[HSE06] zinc-blende SiGe (space group F-43m), Hg on Si's site, an ordered alloy, charge -1, spin 1/2, about Cs symmetry, nucleus: Hg with 4 Ge at 2.50 to 2.63 Å, part of the defect, 2.63 Å from the atom with the most spin (remark: sensitive to the k-mesh): ∫(ρ↑ − ρ↓) dV over the atom's Voronoi cell = 0.122 electrons, PAW-sphere s spin population of the atom = -0.004 electrons, p-orbital spin population in the atom's PAW sphere = 0.061 electrons, d-projected spin magnetization within the atom's PAW sphere = 0.018 electrons
[HSE06] m-HfO2, Si_Hf–Sr_Hf center, charge -1, spin 1/2, about C1 symmetry, nucleus: Hf with 7 O at 1.99 to 2.27 Å, 2.16 Å from the atom with the most spin (remark: this charge is never the stable one): ∫(ρ↑ − ρ↓) dV over the atom's Voronoi cell = -0.014 electrons, PAW-sphere s spin population of the atom = -0.001 electrons, p-orbital spin population in the atom's PAW sphere = -0.001 electrons, d-projected spin magnetization within the atom's PAW sphere = -0.013 electrons
[r2SCAN on HSE06 geometries] 4H-SiC, Mg_Si–Sc_Si center, 4H polytype, charge 0, spin 3/2, on the hexagonal site of Si and the quasi-cubic site of Si, about Cs symmetry, nucleus: Si with 4 C at 1.85 to 1.89 Å, 3.49 Å from the atom with the most spin, mean of 2 alike (remark: the ground state is unsure): ∫(ρ↑ − ρ↓) dV over the atom's Voronoi cell = 0.001 electrons
[r2SCAN on HSE06 geometries] sinoite (Si2N2O), Al_Si–Al_Si center, charge 0, spin 1, about C1 symmetry, nucleus: Si with 1 O at 1.61 Å and 3 N at 1.67 to 1.77 Å, 3.38 Å from the atom with the most spin: ∫(ρ↑ − ρ↓) dV over the atom's Voronoi cell = -0.010 electrons
[r2SCAN on HSE06 geometries] wurtzite GaN, Ca_Ga–Fe_Ga center, charge 0, spin 2, about Cs symmetry, nucleus: Fe with 4 N at 1.82 to 1.95 Å, part of the defect and with the most spin: ∫(ρ↑ − ρ↓) dV over the atom's Voronoi cell = 3.405 electrons
[r2SCAN on HSE06 geometries] monoclinic ZrO2 (space group P2_1/c, no. 14), F_O–Ti_Zr center, charge 0, spin 1/2, on the O site with 3 Zr at a mean 2.09 Å, about C1 symmetry, nucleus: Zr with 7 O at 2.06 to 2.29 Å, 3.38 Å from the atom with the most spin: ∫(ρ↑ − ρ↓) dV over the atom's Voronoi cell = 0.006 electrons
[HSE06] MgO (space group Fm-3m), Hf on Mg's site, charge +1, spin 1/2, about D4h symmetry, nucleus: Hf with 6 O at 2.08 to 2.17 Å, part of the defect and with the most spin: ∫(ρ↑ − ρ↓) dV over the atom's Voronoi cell = 0.643 electrons, PAW-sphere s spin population of the atom = 0.003 electrons, p-orbital spin population in the atom's PAW sphere = 0.004 electrons, d-projected spin magnetization within the atom's PAW sphere = 0.613 electrons
[PBEsol on HSE06 geometries] HfZrO4 (space group Pc), Mn on Hf's site, polar orthorhombic phase, Hf and Zr in alternate (001) planes, charge -1, spin 2, about C1 symmetry, nucleus: Zr with 7 O at 2.04 to 2.25 Å, 3.37 Å from the atom with the most spin: ∫(ρ↑ − ρ↓) dV over the atom's Voronoi cell = 0.004 electrons